First-principles data

Crystal; Space group; System; experiment; Functional; Result
AlCoLa2O6; R-3; temperature: 300; -; r2SCAN+U; "lattice thermal conductivity in its best direction at 300 K by the Boltzmann equation in r2SCAN+U 6.49 W/(m K); mean lattice thermal conductivity with one isotope of each element at 300 K by the Boltzmann equation in r2SCAN+U 5.40 W/(m K); share of the heat-carrying phonons' scattering that is by four-phonon collisions at 300 K by the Boltzmann equation in r2SCAN+U 12 %; free path beyond which half of the heat is carried at 300 K by the Boltzmann equation in r2SCAN+U 3.7 nm"
Hf2SiO6; Imm2; -; -; r²SCAN; volume 11.1 Å³/atom
Ba2Pd4Sb2S; P-3m1; wavelength: 633, thickness: 10; -; GGA-PBEsol; "least plasma energy over polarisations 0.50 eV; reflectance at 633 nm 46 %; plasmonic quality −ε1/ε2 at 633 nm 0.21; lightness L* 67; redness a* 6; yellowness b* 10"
PbZrS3; Pnma; temperature: 300; -; r²SCAN; "lattice thermal conductivity in its best direction at 300 K by the Boltzmann equation in r2SCAN 1.26 W/(m K); lattice thermal conductivity in its worst direction at 300 K by the Boltzmann equation in r2SCAN 1.13 W/(m K); ratio of the best direction's lattice thermal conductivity to the worst's at 300 K by the Boltzmann equation in r2SCAN 1.12; mean lattice thermal conductivity with one isotope of each element at 300 K by the Boltzmann equation in r2SCAN 1.20 W/(m K); mean width of the phonons, as a share of their frequency, in r2SCAN at 300 K 6.3 %; share of the lattice thermal conductivity that is tunnelling between modes in r2SCAN at 300 K 33 %"
Zn(NO3)2 (zinc nitrate); R3; -; Zn(NO3)2 (Pa-3): formation enthalpy -483.7 kJ/mol (298 K); r2SCAN+rVV10; energy of formation -0.63 eV/atom
Zn2CoMoO6; R3; -; -; r2SCAN+U; theoretical least direct gap 1.92 eV
BaAsH; Cmcm; -; -; anisotropic Eliashberg theory in PBEsol; superconducting temperature by anisotropic Eliashberg theory 4.1 K
EuPt4B; P6/mmm; U: 5, valence: 2; -; r2SCAN+U, with Eu²⁺ and U = 5 eV; band gap with the 4f electrons by r2SCAN+U 0.00 eV